formula, case, functional, remark, result
amorphous 5:1:6 indium-gallium-zinc oxide, "O atom (bonded to 2 In, 1 Ga and 1 Zn; 2.67 Å from the defect) at an O vacancy holding one H (charge -1; as H on metal; the missing O was bonded to 2 In and 1 Ga; nearest metals Ga at 1.6 Å, In at 1.7 Å, In at 2.4 Å, Zn at 3.3 Å and Zn at 3.7 Å)", HSE06 on r2SCAN geometries, "such values missed their lab check; a learned potential made the glass; it may ionize in a larger cell; metals trap two of the electrons, and in HSE06 such forms are almost never as stable as charge +1", electric quadrupole coupling constant C_Q of the O-17 nucleus 3.20 MHz
amorphous 1:2:1 indium-gallium-zinc oxide, "O atom (bonded to 3 Ga at 1.84 to 1.91 Å), quenched structure 5, no defects", HSE06 on r2SCAN geometries, such values missed their lab check; a learned potential made the glass, electric quadrupole coupling constant C_Q of the O-17 nucleus 4.51 MHz
amorphous 1:3:6 indium-gallium-zinc oxide, "O atom (bonded to 1 Ga and 3 Zn; 2.59 Å from the defect) at interstitial H (charge -1; as H on metal; nearest metals In at 1.8 Å, Zn at 1.9 Å, Zn at 2.5 Å, Zn at 3.0 Å and Zn at 3.0 Å)", r²SCAN, such values missed their lab check; a learned potential made the glass; usually not the lowest form at this charge, electric quadrupole coupling constant C_Q of the O-17 nucleus 2.42 MHz; asymmetry η_Q of the quadrupole coupling tensor 0.57
amorphous In-Ga-Zn oxide (In:Ga:Zn = 2:1:3), "O atom (bonded to 3 In and 1 Ga; 2.73 Å from the defect) at an O vacancy holding one H (charge +1; as H on metal; the missing O was bonded to 2 In, 1 Ga and 1 Zn; nearest metals Ga at 1.7 Å, In at 2.2 Å, In at 2.5 Å, Zn at 2.5 Å and Ga at 3.2 Å)", LAK on r2SCAN geometries, such values missed their lab check; a learned potential made the glass, electric quadrupole coupling constant C_Q of the O-17 nucleus 3.77 MHz